Simulation summary

According to PBE, wurtzite boron phosphide has a C33 of 450.9 GPa, a C44 of 134.7 GPa, a Poisson's ratio (Hill) of 0.124, an empirically estimated Vickers hardness of 24.61 GPa, a longitudinal sound velocity vl (polycrystalline) of 11.34 km/s and a transverse elastic wave velocity in the polycrystal of 7.429 km/s. Experimentally, BP (F-43m) has a Poisson's ratio of 0.19 and a Knoop hardness of 3200 kgf/mm² (100 g load).